With LDA, we obtain for Pd3Cu3Sn2 in R-3m a near-Fermi-level density of states (DOS, window half-width ≈ 0.2 eV) of 0.341 states/eV per atom.
Calculations on intermetallic LiPd3 in Pm-3m (lattice fixed to that of LiAu3) with r²SCAN yield a near-Fermi-level density of states (DOS, window half-width ≈ 0.2 eV) of 1.061 states/eV per atom and a mean Fermi velocity ⟨vF⟩ of 3.017 10⁵ m/s.
Calculations on chromium niobium nitride (CrNbN2) in P4/mmm with PBEsol yield a near-Fermi-level density of states (DOS, window half-width ≈ 0.2 eV) of 0.449 states/eV per atom, a mean Fermi velocity ⟨vF⟩ of 6.072 10⁵ m/s, a spin polarization near the Fermi level of 2.93 % and a largest local magnetic moment (spin contribution) of 2.106 Bohr magnetons.
With LDA, we obtain for Li2NbOsO6 in R3 (+2.4% biaxial strain in the (0001) plane, other dimensions held) a near-Fermi-level density of states (DOS, window half-width ≈ 0.2 eV) of 0.543 states/eV per atom and an average in-plane stress (tensile positive) of 6.465 GPa.
With PBE, we obtain for intermetallic NiAuIn in P6_3/mmc (lattice fixed to that of NiCoIn) a near-Fermi-level density of states (DOS, window half-width ≈ 0.2 eV) of 0.428 states/eV per atom and a largest local magnetic moment (spin contribution) of 0.000 Bohr magnetons.
Calculations on ZrRuSi in P-62m (-2% biaxial strain in the (0001) plane) with PBE yield a near-Fermi-level density of states (DOS, window half-width ≈ 0.2 eV) of 0.454 states/eV per atom, a strain energy per atom of 12.40 meV atom⁻¹ and an average in-plane stress (tensile positive) of -6.207 GPa.
With LDA, we obtain for gallium(II) selenide in P6_3/mmc (initialized in the wurtzite phase) a near-Fermi-level density of states (DOS, window half-width ≈ 0.2 eV) of 0.365 states/eV per atom and a relative energy vs. the R3m polymorph of 226.2 meV atom⁻¹.
With PBEsol, we obtain for intermetallic Cd3In in Pm-3m a near-Fermi-level density of states (DOS, window half-width ≈ 0.2 eV) of 0.336 states/eV per atom and a mean Fermi velocity ⟨vF⟩ of 14.40 10⁵ m/s.
With PBE, we obtain for Au2PTe3I2 in Pm ((001) plane strained biaxially by +2%, remaining dimensions unchanged) a near-Fermi-level density of states (DOS, window half-width ≈ 0.2 eV) of 0.359 states/eV per atom, a strain energy per atom of 6.509 meV atom⁻¹ and an average in-plane stress (tensile positive) of 1.631 GPa.
Calculations on intermetallic AuScZn2 in Fm-3m with PBE+SOC yield a near-Fermi-level density of states (DOS, window half-width ≈ 0.2 eV) of 0.306 states/eV per atom and a mean Fermi velocity ⟨vF⟩ of 6.248 10⁵ m/s.
Calculations on intermetallic Ti2Ta2Ru5Ni in P4mm ([100] axis strained uniaxially by -3.6%) with PBEsol yield a near-Fermi-level density of states (DOS, window half-width ≈ 0.2 eV) of 0.764 states/eV per atom, a spin polarization near the Fermi level of -16.87 %, a largest local magnetic moment (spin contribution) of 0.343 Bohr magnetons, a strain energy per atom of 16.36 meV atom⁻¹ and a σ_uniaxial (tensile > 0) of -10.04 GPa.
Calculations on SiGa in I-4m2 with PBEsol yield a near-Fermi-level density of states (DOS, window half-width ≈ 0.2 eV) of 0.433 states/eV per atom and a mean Fermi velocity ⟨vF⟩ of 11.47 10⁵ m/s.
Calculations on Ga2PBr in P4/mmm with PBE yield a near-Fermi-level density of states (DOS, window half-width ≈ 0.2 eV) of 0.326 states/eV per atom and a mean Fermi velocity ⟨vF⟩ of 7.689 10⁵ m/s.
Calculations on intermetallic LaZn2 in Imma (P = 4 GPa) with PBEsol yield a near-Fermi-level density of states (DOS, window half-width ≈ 0.2 eV) of 0.638 states/eV per atom.
With LDA, we obtain for CoNi3Sn4 in R3 a near-Fermi-level density of states (DOS, window half-width ≈ 0.2 eV) of 0.546 states/eV per atom.
Calculations on SbTe4 in P4/mcc (-0.75% equibiaxial strain in (001)) with PBE (remark: doubtful) yield a near-Fermi-level density of states (DOS, window half-width ≈ 0.2 eV) of 0.317 states/eV per atom and a strain energy per atom of 0.890 meV atom⁻¹.
With PBE, we obtain for MoMnP2 in P-3m1 (on the lattice of CrMnP2) a near-Fermi-level density of states (DOS, window half-width ≈ 0.2 eV) of 0.436 states/eV per atom, a mean Fermi velocity ⟨vF⟩ of 4.056 10⁵ m/s, a spin polarization near the Fermi level of -7.06 % and a largest local magnetic moment (spin contribution) of 1.379 Bohr magnetons.
Calculations on yttrium gallium nitride (YGaN2) in P4/mmm with rSCAN (remark: doubtful) yield a near-Fermi-level density of states (DOS, window half-width ≈ 0.2 eV) of 0.095 states/eV per atom.
With PBE, we obtain for intermetallic Ag2PdSn in Pm a near-Fermi-level density of states (DOS, window half-width ≈ 0.2 eV) of 0.356 states/eV per atom.
Calculations on gamma′-Fe4C in Pm-3m (+2.4% uniaxial strain along [110]) with AM05 yield a near-Fermi-level density of states (DOS, window half-width ≈ 0.2 eV) of 1.015 states/eV per atom, a spin polarization near the Fermi level of -72.79 % and a largest local magnetic moment (spin contribution) of 3.035 Bohr magnetons.
Calculations on elemental silver in R-3m with SCAN yield a near-Fermi-level density of states (DOS, window half-width ≈ 0.2 eV) of 0.268 states/eV per atom and a relative energy vs. the P63/mmc polymorph of 0.51 meV atom⁻¹.
With PBEsol, we obtain for Ta in Im-3m a near-Fermi-level density of states (DOS, window half-width ≈ 0.2 eV) of 1.301 states/eV per atom and a mean Fermi velocity ⟨vF⟩ of 6.139 10⁵ m/s.
With r²SCAN, we obtain for intermetallic CoNi2Cu2 in R3m a near-Fermi-level density of states (DOS, window half-width ≈ 0.2 eV) of 0.797 states/eV per atom, a spin polarization near the Fermi level of -60.12 % and a largest local magnetic moment (spin contribution) of 1.968 Bohr magnetons.
Calculations on AgGaSSe in Cm (lattice fixed to that of InGaSSe) with PBE+D3(BJ) yield a near-Fermi-level density of states (DOS, window half-width ≈ 0.2 eV) of 0.555 states/eV per atom and a mean Fermi velocity ⟨vF⟩ of 3.072 10⁵ m/s.
With r²SCAN, we obtain for Heusler ZrCo2Sn in Fm-3m a near-Fermi-level density of states (DOS, window half-width ≈ 0.2 eV) of 0.195 states/eV per atom, a mean Fermi velocity ⟨vF⟩ of 5.195 10⁵ m/s, a spin polarization near the Fermi level of 95.59 %, a Voigt–Reuss–Hill shear modulus of 87.22 GPa, a polycrystalline Young's modulus (Hill) of 221.7 GPa and a C11 of 254.3 GPa.
With r²SCAN, we obtain for Pb3Si in P-4m2 a near-Fermi-level density of states (DOS, window half-width ≈ 0.2 eV) of 0.224 states/eV per atom and a mean Fermi velocity ⟨vF⟩ of 6.674 10⁵ m/s.
Calculations on NbMo in Cmmm with PBE yield a near-Fermi-level density of states (DOS, window half-width ≈ 0.2 eV) of 0.600 states/eV per atom and a mean Fermi velocity ⟨vF⟩ of 7.831 10⁵ m/s.
Calculations on intermetallic TaRhIrCo in Pmmm with vdW-DF yield a near-Fermi-level density of states (DOS, window half-width ≈ 0.2 eV) of 0.637 states/eV per atom and a mean Fermi velocity ⟨vF⟩ of 4.044 10⁵ m/s.
With r²SCAN+rVV10, we obtain for intermetallic Ti2Ru4PtAl3 in R3m a near-Fermi-level density of states (DOS, window half-width ≈ 0.2 eV) of 0.328 states/eV per atom.
With SCAN, we obtain for yttrium palladium silicide (YPd2Si2) in I4/mmm a near-Fermi-level density of states (DOS, window half-width ≈ 0.2 eV) of 0.459 states/eV per atom.
Calculations on Ni4GeSi3 in R3 with LDA yield a near-Fermi-level density of states (DOS, window half-width ≈ 0.2 eV) of 0.332 states/eV per atom.
Calculations on intermetallic Zr2Al in I4/mcm with LDA yield a near-Fermi-level density of states (DOS, window half-width ≈ 0.2 eV) of 1.091 states/eV per atom.